First-principles data

r2SCAN meta-GGA run on LaSnSe in I4/mmm finished: DOS near EF (about ±0.4 eV) = 0.449 states/eV per atom
DFT (PBEsol) run on VNiGa in P63/mmc, neutral Ga vacancy, 36-atom cell, from the pure elements finished: defect formation enthalpy ΔHf = 1.24 eV
v2-sregTM run on Y₃NiCu₂Al₃ in P31m, neutral Cu_Y, 27-atom cell finished: DOS near EF (about ±0.4 eV) = 0.689 states/eV per atom
HISS run on PdTl₂F₆ (10-11) in P-3m1, 10.4 Å film (remark: doubtful: it includes the strain energy of another functional's geometry) finished: surface energy = 0.12 J m⁻²
optB88-vdW run on Sr4YSe5 in I4/m finished: DOS near EF (about ±0.4 eV) = 0.273 states/eV per atom
AM05 run on 2H delafossite AgAlO₂, vanadium incorporated on the Al sublattice, 1 in 8 finished: net spin magnetisation per cell = 1.939 Bohr magnetons, maximum local spin moment = 1.628 Bohr magnetons
AM05 run on SrCaPI in R3m, neutral V_Sr, 28-atom cell finished: net spin magnetisation per cell = 2 Bohr magnetons, maximum local spin moment = 0.425 Bohr magnetons
DFT (PBEsol) run on Ga₂AlAsSe₃ in Cm, Ge_Al, 1 in 6 (remark: doubtful) finished: substitution energy E_sub = 1.95 eV
MS1 run on Zr₅Pb₃P in P6₃/mcm, S_P, 1 in 4 finished: DOS near EF (about ±0.4 eV) = 0.511 states/eV per atom
HSEsol run on NbAu₄ in I4/mmm finished: DOS near EF (about ±0.2 eV) = 0.384 states/eV per atom
HSE06 hybrid DFT run on Mg₂AuSn (110) in P4/mmm, 13.8 Å film finished: calculated band gap = 0.00 eV
PET-MAD-S 1.6 (machine-learned potential) run on Zr₂TiZn₃ in P4/mmm finished: wavenumber of the lowest-lying optical phonon at the Brillouin zone centre (negative if imaginary) = 94.58 1/cm